First-principles data

Calculations on tetragonal HfPtCu2 [P4/mmm] with SevenNet-0 (machine-learned potential) yield a C44 of 37.38 GPa, a Poisson's ratio (Hill) of 0.369, a longitudinal sound velocity vl (polycrystalline) of 3.964 km/s, an isotropic aggregate VS of 1.804 km/s and a Debye characteristic temperature from elastic data of 242.3 K.
With PET-OMAD-S (machine-learned potential), we obtain for Ta2GaSi [R3m] (remark: doubtful: it relaxed to a cell whose proportions differ from the given one's by over 8%) a C44 of 136.3 GPa, a Poisson's ratio (Hill) of 0.287, a longitudinal sound velocity vl (polycrystalline) of 4.822 km/s, an isotropic aggregate VS of 2.635 km/s and a Debye characteristic temperature from elastic data of 338.6 K.
Calculations on tetragonal CuTlSe2 [P-4m2] with DFT-LDA yield a C44 of 28.83 GPa, a Poisson's ratio (Hill) of 0.360, a longitudinal sound velocity vl (polycrystalline) of 3.526 km/s, an isotropic aggregate VS of 1.650 km/s and a Debye characteristic temperature from elastic data of 191.1 K.
With PET-OMat-S (machine-learned potential), we obtain for rhombohedral HgGa4Sb4S [R3m] a C44 of 22.59 GPa, a Poisson's ratio (Hill) of 0.259, a longitudinal sound velocity vl (polycrystalline) of 3.742 km/s, an isotropic aggregate VS of 2.133 km/s and a Debye characteristic temperature from elastic data of 228.4 K.
With DFT-LDA, we obtain for half-Heusler TiIrAs [F-43m] a C44 of 83.74 GPa, a Poisson's ratio (Hill) of 0.346, a longitudinal sound velocity vl (polycrystalline) of 5.215 km/s, an isotropic aggregate VS of 2.532 km/s and a Debye characteristic temperature from elastic data of 332.6 K.
Calculations on tetragonal SrMgO2 [P4/mmm] with MACE-MPA-0 (machine-learned potential) yield a C44 of 73.20 GPa, a Poisson's ratio (Hill) of 0.220, a longitudinal sound velocity vl (polycrystalline) of 6.865 km/s, an isotropic aggregate VS of 4.113 km/s and a Debye characteristic temperature from elastic data of 556.9 K.
Calculations on tetragonal Mo5IrAl2 [P-4m2] with SevenNet-0 (machine-learned potential) yield a C44 of 50.85 GPa, a Poisson's ratio (Hill) of 0.364, a longitudinal sound velocity vl (polycrystalline) of 5.985 km/s, an isotropic aggregate VS of 2.764 km/s and a Debye characteristic temperature from elastic data of 374.0 K.
With PET-OMAD-S (machine-learned potential), we obtain for SrMg2PtGa [I4mm] a C44 of 24.04 GPa, a Poisson's ratio (Hill) of 0.327, a longitudinal sound velocity vl (polycrystalline) of 3.650 km/s, an isotropic aggregate VS of 1.852 km/s and a Debye characteristic temperature from elastic data of 219.1 K.
Calculations on trigonal ordered K0.5Na0.5AuTe [P-3m1] with DFT (PBEsol) yield a C44 of 8.94 GPa, a Poisson's ratio (Hill) of 0.297, a longitudinal sound velocity vl (polycrystalline) of 2.794 km/s, an isotropic aggregate VS of 1.500 km/s and a Debye characteristic temperature from elastic data of 163.9 K.
Calculations on trigonal Al6NP2As3 [P3m1] with DFT (PBEsol) yield a C44 of 33.37 GPa, a Poisson's ratio (Hill) of 0.369, an estimated Vickers hardness (empirical correlation) of 3.647 GPa, a longitudinal sound velocity vl (polycrystalline) of 6.011 km/s, an isotropic aggregate VS of 2.734 km/s and a Debye characteristic temperature from elastic data of 339.1 K.
Calculations on Mn5Co [P-62m] with MEAM (force field) yield a C44 of 31.99 GPa, a Poisson's ratio (Hill) of 0.378, a longitudinal sound velocity vl (polycrystalline) of 5.118 km/s, an isotropic aggregate VS of 2.266 km/s and a Debye characteristic temperature from elastic data of 331.9 K.
Calculations on trigonal ordered Al0.5Ga1.5NP [P3m1] with MACE-MPA-0 (machine-learned potential) yield a C44 of 35.18 GPa, a Poisson's ratio (Hill) of 0.292, an estimated Vickers hardness (empirical correlation) of 6.063 GPa, a longitudinal sound velocity vl (polycrystalline) of 5.725 km/s, an isotropic aggregate VS of 3.102 km/s and a Debye characteristic temperature from elastic data of 407.1 K.
With PET-OMat-S (machine-learned potential), we obtain for tetragonal BeAg2SnS4 [I-42m] a C44 of 30.06 GPa, a Poisson's ratio (Hill) of 0.324, a longitudinal sound velocity vl (polycrystalline) of 4.469 km/s, an isotropic aggregate VS of 2.281 km/s and a Debye characteristic temperature from elastic data of 273.5 K.
With rVV10, we obtain for tetragonal VWO5 [P4/n] a C44 of 27.59 GPa, a highest Γ-point phonon frequency of the simulation cell of 953.2 cm⁻¹, a maximum site-projected spin moment of 0.686 μB and a Poisson's ratio (Hill) of 0.136.
With PET-MAD-S 1.6 (machine-learned potential), we obtain for hexagonal BaPtZn [P-6m2] a C44 of 19.57 GPa, a Poisson's ratio (Hill) of 0.334, a longitudinal sound velocity vl (polycrystalline) of 3.130 km/s, an isotropic aggregate VS of 1.563 km/s and a Debye characteristic temperature from elastic data of 176.5 K.
Calculations on tetragonal BeCdGe2As4 [I-4] with PET-OMat-S (machine-learned potential) yield a C44 of 42.25 GPa, a Poisson's ratio (Hill) of 0.261, a longitudinal sound velocity vl (polycrystalline) of 4.513 km/s, an isotropic aggregate VS of 2.566 km/s and a Debye characteristic temperature from elastic data of 297.6 K.
With PET-OMat-S (machine-learned potential), we obtain for trigonal SrPbWO6 [P312] a C44 of 28.35 GPa, a Poisson's ratio (Hill) of 0.324, a longitudinal sound velocity vl (polycrystalline) of 4.221 km/s, an isotropic aggregate VS of 2.156 km/s and a Debye characteristic temperature from elastic data of 286.1 K.
Calculations on tetragonal TiCu2Si [P4/mmm] with SevenNet-l3i5 (machine-learned potential) yield a C44 of 50.97 GPa, a Poisson's ratio (Hill) of 0.341, a longitudinal sound velocity vl (polycrystalline) of 5.354 km/s, an isotropic aggregate VS of 2.631 km/s and a Debye characteristic temperature from elastic data of 370.6 K.
With PET-OMat-S (machine-learned potential), we obtain for trigonal In2AlP2As [P3m1] a C44 of 29.23 GPa, a Poisson's ratio (Hill) of 0.270, an estimated Vickers hardness (empirical correlation) of 5.029 GPa, a longitudinal sound velocity vl (polycrystalline) of 4.969 km/s, an isotropic aggregate VS of 2.788 km/s and a Debye characteristic temperature from elastic data of 314.2 K.
With MACE-MPA-0 (machine-learned potential), we obtain for In4SbAsBi2 [I-4] a C44 of 19.47 GPa, a Poisson's ratio (Hill) of 0.344, a longitudinal sound velocity vl (polycrystalline) of 3.013 km/s, an isotropic aggregate VS of 1.471 km/s and a Debye characteristic temperature from elastic data of 148.8 K.
Calculations on chalcopyrite CuAlSe2 with PET-OMAD-S (machine-learned potential) yield a C44 of 37.91 GPa, a highest Γ-point phonon frequency of the simulation cell of 353.5 cm⁻¹, a Poisson's ratio (Hill) of 0.332, a longitudinal sound velocity vl (polycrystalline) of 4.671 km/s, an isotropic aggregate VS of 2.344 km/s and a Debye characteristic temperature from elastic data of 282.3 K.
Calculations on tetragonal Pb2CaAsBr2Cl [P4/mmm] with PET-OMAD-S (machine-learned potential) yield a C44 of 8.95 GPa, a Poisson's ratio (Hill) of 0.317, a longitudinal sound velocity vl (polycrystalline) of 3.155 km/s, an isotropic aggregate VS of 1.633 km/s and a Debye characteristic temperature from elastic data of 174.1 K.
Calculations on NbPt2Cu [P4/mmm] with DFT (PBEsol) yield a C44 of -2.85 GPa, a Drude ħω_p (rms average over x, y and z) of 5.079 eV, a basal-plane Drude plasma energy ħω_p of 4.538 eV, an ωp ∥ c of 6.017 eV, a product of resistivity and electron mean free path, averaged over directions of 6.992 10⁻¹⁶ Ω m² and a ρ0λ within the basal plane of 8.749 10⁻¹⁶ Ω m².
Calculations on hexagonal WV3C4 [P-6m2] with PET-OMAD-S (machine-learned potential) yield a C44 of 172.3 GPa, a Poisson's ratio (Hill) of 0.236, a longitudinal sound velocity vl (polycrystalline) of 8.066 km/s, an isotropic aggregate VS of 4.741 km/s and a Debye characteristic temperature from elastic data of 744.3 K.
With PET-OMat-S (machine-learned potential), we obtain for TaPdAl [I4mm] a C44 of 108.1 GPa, a Poisson's ratio (Hill) of 0.304, a longitudinal sound velocity vl (polycrystalline) of 4.972 km/s, an isotropic aggregate VS of 2.640 km/s and a Debye characteristic temperature from elastic data of 350.6 K.
Calculations on tetragonal ordered Hf0.5Zr0.5VGe [I4mm] with MACE-MPA-0 (machine-learned potential) yield a C44 of 78.60 GPa and a Poisson's ratio (Hill) of 0.287.
With hybrid DFT (HSE06), we obtain for cubic CaAuAgIn [F-43m] a C44 of 23.71 GPa, a Poisson's ratio (Hill) of 0.363, a longitudinal sound velocity vl (polycrystalline) of 3.117 km/s, an isotropic aggregate VS of 1.446 km/s and a Debye characteristic temperature from elastic data of 173.7 K.
With DFT (PBEsol), we obtain for tetragonal Cs2HgSnSe4 [I-4] a C44 of 6.43 GPa.
Calculations on RbYIn2Br6 [R3] with DFT (r2SCAN) yield a C44 of 4.68 GPa.
Calculations on trigonal Hf2Ti2As [P-3m1] with DFT (PBEsol) yield a C44 of 50.37 GPa, a Poisson's ratio (Hill) of 0.365, a longitudinal sound velocity vl (polycrystalline) of 4.098 km/s, an isotropic aggregate VS of 1.891 km/s and a Debye characteristic temperature from elastic data of 237.0 K.
With PET-MAD-S 1.6 (machine-learned potential), we obtain for tetragonal Au2CuVTe4 [P-42m] a C44 of 15.19 GPa, a highest Γ-point phonon frequency of the simulation cell of 255.6 cm⁻¹, a Poisson's ratio (Hill) of 0.305, a longitudinal sound velocity vl (polycrystalline) of 2.764 km/s, an isotropic aggregate VS of 1.464 km/s and a Debye characteristic temperature from elastic data of 159.2 K.
With PET-OMat-S (machine-learned potential), we obtain for tetragonal V2Ni3 [I4/mmm] a C44 of 121.8 GPa, a Poisson's ratio (Hill) of 0.320, a longitudinal sound velocity vl (polycrystalline) of 6.140 km/s, an isotropic aggregate VS of 3.158 km/s and a Debye characteristic temperature from elastic data of 464.9 K.